Calculated properties

Crystal	Space group	Case	Functional	Bulk modulus B0 [GPa]	measured
NaPF6	#225	-	DFT (PBE)	31	-
W	Im-3m	-	DFT (PBE)	311	bulk modulus = 311 GPa (bcc)
Ru2NbTa	#123	-	PET-OMat-S (machine-learned potential)	225	-
W2CSi	#187	-	r2SCAN meta-GGA	298	-
HfAl2MgO6	#123	-	DFT (PBE)	199	-
Ga5AlN6	#8	-	MACE-MPA-0 (machine-learned potential)	158	-
Al3NiRhCo	#156	-	SevenNet-0 (machine-learned potential)	168	-
Mg4SiGe3N8	#1	-	MACE-MPA-0 (machine-learned potential)	133	-
TiN	-	-	DFT-LDA	319	bulk modulus = 292 GPa
Au2AgPd	P-6m2	-	SevenNet-l3i5 (machine-learned potential)	145	-
SnZn2PCl3	#123	-	PET-MAD-S 1.6 (machine-learned potential)	54	-
CsCl-type HgLu	-	-	DFT (PBE)	71	-
AlGa2PAs2	#44	-	PET-OMat-S (machine-learned potential)	67	-
Nb	Im-3m	-	CHGNet 0.3.0 (machine-learned potential)	132	bulk modulus = 170 GPa (bcc)
AlGaCu2O4	#12	-	MACE-MPA-0 (machine-learned potential)	148	-
InBNP	#156	at 5 GPa	DFT (PBE)	147	-
GaIn3P2As2	#115	-	PET-OMAD-S (machine-learned potential)	62	-
Heusler SnAg2Li	-	-	DFT (PBE)	59	-
Ge3Si3N8	#146	-	DFT (PBEsol)	229	-
GaAlN2	#156	-	DFT-LDA	207	-
Ag	-	-	r2SCAN meta-GGA	103	bulk modulus = 103.6 GPa
YKS2	#166	-	PET-MAD-S 1.6+D3(BJ) (machine-learned potential)	48	-
LaB6	#221	lattice fixed to that of YB6	DFT (PBE)	203	unstrained LaB6 (Pm-3m): bulk modulus = 170 GPa (single crystal, 200 K, ultrasonic)
PbSrSe2	#166	-	DFT (PBEsol)	49	-